Computed values

rhombohedral RbKPb2I6 (R3, #146), tellurium incorporated on the iodine sublattice (site 1 of 2), 1-in-18 replacement; DFT-r2SCAN; lattice constant a: 8.712 Å; c-axis length: 21.88 Å; mean dopant-site bond length (CN = 4): 3.553 Å; per-atom volume change ΔV/V0: 0.157 %
Ti4PdS8 (I-4m2), (110) surface, 9.9 Å film; DFT-PBEsol; WF: 5.43 eV